| formula | symmetry | system | method | remark | result |
|---|---|---|---|---|---|
| ScInSe2 | P63/mmc | +1% biaxial strain in the (0001) plane | DFT (PBEsol) | - | energy relative to the unstrained cell 1.307 meV/atom; mean in-plane stress, positive in tension 0.853 GPa |
| tetragonal MgTiN2 | I41/amd, tetragonal | - | hybrid DFT (HSE06) | - | volume 10 Å³/atom |
| rhombohedral Na4BaP2 | R-3m, rhombohedral | - | DFT (PBEsol) | doubtful | static permittivity 23 |
| triclinic NaGaGeSe3S | P1, triclinic | - | hybrid DFT (HSE06) | - | theoretical band gap 3.2 eV |
| cubic NiAl2 | Fm-3m, cubic | - | DFT (LDA) | - | volume 15 Å³/atom |
| TiSn3S5Se3 | P3m1 | - | M11 | - | theoretical band gap 4.9 eV |
| monoclinic Mn2HgSeTe2 | Cm, monoclinic | - | MACE-MPA-0 (machine-learned potential) | not the ground state | lowest optical phonon at the zone centre (negative if imaginary) 35.09 cm⁻¹ |
| rhombohedral Pb3SnO6 | R-3, rhombohedral | at p = 6 GPa | hybrid DFT (HSE06) | without LO-TO splitting | top optical phonon 743 cm-1 |
| In3AlAs4 | Pm | - | WC | doubtful: the gap is so narrow that the bands may be crossed or inverted | theoretical band gap 0.0 eV |
| tetragonal TaAsO5 | P4/nmm, tetragonal | -1.2% [110] uniaxial strain | hybrid DFT (HSE06) | - | theoretical smallest direct gap 6.165 eV; energy relative to the unstrained cell 0.939 meV/atom; uniaxial stress, positive in tension -1.960 GPa |
| YSc2Al2N5 | Cm | - | DFT (r2SCAN) | - | hole mass (harmonic mean over directions) 0.460 m_e; highest zone-centre vibration of the computed cell 746.1 cm⁻¹ |
| orthorhombic Sr2Ni2Si5Ge | Amm2, orthorhombic | at p = 6 GPa | MACE-MPA-0 (machine-learned potential) | - | volume 17 Å³/atom |